Simulation summary

Cs2USe3 (space group #12) by r²SCAN+rVV10 → average net Bader charge per Cs atom 0.77 e, average net Bader charge per U atom 2.01 e, average net Bader charge per Se atom -1.18 e
LaYCu (space group I4mm) by DFT-r2SCAN → average net Bader charge per La atom 0.67 e, average net Bader charge per Y atom 1.01 e, average net Bader charge per Cu atom -1.68 e
Y$_3$Ni$_2$PtIn$_3$ (space group P-62m) by DFT-r2SCAN → average net Bader charge per Y atom 1.62 e, average net Bader charge per Ni atom -1.29 e, average net Bader charge per Pt atom -1.59 e, average net Bader charge per In atom -0.23 e
Ti$_2$Ta$_4$Ga$_3$C$_3$ (space group C2/c) by DFT-r2SCAN → average net Bader charge per Ti atom 1.48 e, average net Bader charge per Ta atom 1.36 e, average net Bader charge per Ga atom -0.78 e, average net Bader charge per C atom -2.02 e
C$_8$H$_6$ClF$_3$N$_2$O$_4$ (space group P-1) by r²SCAN+rVV10 → average net Bader charge per C atom 0.51 e, average net Bader charge per H atom 0.25 e, average net Bader charge per O atom -1.05 e, average net Bader charge per N atom -1.33 e, average net Bader charge per Cl atom 3.31 e, average net Bader charge per F atom -0.67 e
gillespite-type CaCrSi$_4$O$_{10}$ by r²SCAN+U → average net Bader charge per Ca atom 1.66 e, average net Bader charge per Cr atom 1.48 e, average net Bader charge per Si atom 3.35 e, average net Bader charge per O atom -1.65 e
Tl$_3$Sc$_3$HfSe$_8$ (space group R-3m) by r²SCAN+rVV10 → average net Bader charge per Tl atom 0.60 e, average net Bader charge per Sc atom 1.80 e, average net Bader charge per Hf atom 2.11 e, average net Bader charge per Se atom -1.16 e
Na$_2$LiInI$_4$ (space group Cmcm) by r²SCAN+rVV10 → average net Bader charge per Na atom 0.87 e, average net Bader charge per Li atom 0.89 e, average net Bader charge per In atom 0.67 e, average net Bader charge per I atom -0.82 e
calcium gallate (space group Pbcm) by DFT-r2SCAN → average net Bader charge per Ca atom 1.61 e, average net Bader charge per Ga atom 1.89 e, average net Bader charge per O atom -1.35 e
Zr$_2$Co$_3$Pt (space group R-3m) by DFT-r2SCAN → average net Bader charge per Zr atom 1.50 e, average net Bader charge per Co atom -0.42 e, average net Bader charge per Pt atom -1.75 e
YNb$_2$Fe$_9$ (space group R-3m) by DFT-r2SCAN → average net Bader charge per Y atom 1.64 e, average net Bader charge per Nb atom 0.89 e, average net Bader charge per Fe atom -0.38 e
CoUO$_4$ (space group Imma) by r²SCAN+U → average net Bader charge per Co atom 1.47 e, average net Bader charge per U atom 3.03 e, average net Bader charge per O atom -1.12 e
La5S8 (space group I-4) by r²SCAN+rVV10 → average net Bader charge per La atom 1.90 e, average net Bader charge per S atom -1.19 e
Rb$_2$Li$_2$ThSe$_4$ (space group C2/m) by r²SCAN+rVV10 → average net Bader charge per Rb atom 0.80 e, average net Bader charge per Li atom 0.87 e, average net Bader charge per Th atom 2.23 e, average net Bader charge per Se atom -1.40 e
Li$_2$AgPO$_4$ (space group I-42m) by DFT-r2SCAN → average net Bader charge per Li atom 0.90 e, average net Bader charge per Ag atom 0.65 e, average net Bader charge per P atom 3.85 e, average net Bader charge per O atom -1.58 e
Mn$_5$Ge$_3$Br$_{16}$ (space group Cm) by r²SCAN+U+rVV10 → average net Bader charge per Mn atom 1.36 e, average net Bader charge per Ge atom 1.01 e, average net Bader charge per Br atom -0.61 e
Nb$_2$Ru$_5$Ir (space group Pbam) by DFT-r2SCAN → average net Bader charge per Nb atom 1.41 e, average net Bader charge per Ru atom -0.38 e, average net Bader charge per Ir atom -0.90 e
Ca$_2$Ge(PO$_4$)$_2$·2H$_2$O (space group P-1) by DFT-r2SCAN → average net Bader charge per Ca atom 1.67 e, average net Bader charge per Ge atom 1.45 e, average net Bader charge per H atom 0.64 e, average net Bader charge per P atom 3.85 e, average net Bader charge per O atom -1.51 e
Y$_2$Ni$_5$C$_3$ (space group P4/mbm) by DFT-r2SCAN → average net Bader charge per Y atom 1.80 e, average net Bader charge per Ni atom -0.14 e, average net Bader charge per C atom -0.97 e
Ti$_5$Rh$_6$Al (space group Immm) by DFT-r2SCAN → average net Bader charge per Ti atom 1.43 e, average net Bader charge per Rh atom -1.51 e, average net Bader charge per Al atom 1.91 e
ScRhCuIn (space group F-43m) by DFT-r2SCAN → average net Bader charge per Sc atom 1.57 e, average net Bader charge per Rh atom -1.30 e, average net Bader charge per Cu atom -0.46 e, average net Bader charge per In atom 0.18 e
AgBiSCl$_2$ (space group Cmcm) by DFT-r2SCAN → average net Bader charge per Ag atom 0.53 e, average net Bader charge per Bi atom 1.56 e, average net Bader charge per S atom -0.78 e, average net Bader charge per Cl atom -0.66 e
PtSbTe$_4$ (space group P2/m) by r²SCAN+rVV10 → average net Bader charge per Pt atom -0.40 e, average net Bader charge per Sb atom 0.55 e, average net Bader charge per Te atom -0.04 e
ScMoGa (space group Imma) by DFT-r2SCAN → average net Bader charge per Sc atom 1.48 e, average net Bader charge per Mo atom -0.67 e, average net Bader charge per Ga atom -0.81 e
C$_{11}$H$_{17}$N$_5$S$_2$ (space group P-1) by r²SCAN+rVV10 → average net Bader charge per C atom 0.37 e, average net Bader charge per H atom 0.04 e, average net Bader charge per N atom -1.08 e, average net Bader charge per S atom 0.31 e
La4YN4 (space group C2/m) by DFT-r2SCAN → average net Bader charge per La atom 1.42 e, average net Bader charge per Y atom 1.91 e, average net Bader charge per N atom -1.85 e
CaPd$_2$AsP (space group I4/mmm) by DFT-r2SCAN → average net Bader charge per Ca atom 1.46 e, average net Bader charge per Pd atom -0.36 e, average net Bader charge per As atom -0.16 e, average net Bader charge per P atom -0.58 e
YMgAl (space group P6$_3$/mmc) by DFT-r2SCAN → average net Bader charge per Y atom 1.28 e, average net Bader charge per Mg atom 1.32 e, average net Bader charge per Al atom -2.59 e
AgCr3O9 (space group C2221) by r²SCAN+U → average net Bader charge per Ag atom 0.98 e, average net Bader charge per Cr atom 2.16 e, average net Bader charge per O atom -0.83 e
Co2RuIr (space group I-4m2) by DFT-r2SCAN → average net Bader charge per Co atom 0.31 e, average net Bader charge per Ru atom 0.00 e, average net Bader charge per Ir atom -0.61 e
RbFePuS$_3$ (space group P2$_1$/m) by r²SCAN+rVV10 → average net Bader charge per Rb atom 0.83 e, average net Bader charge per Fe atom 0.91 e, average net Bader charge per Pu atom 1.82 e, average net Bader charge per S atom -1.19 e
Ta4MoSe10 (space group Cm) by r²SCAN+rVV10 → average net Bader charge per Ta atom 1.66 e, average net Bader charge per Mo atom 0.97 e, average net Bader charge per Se atom -0.76 e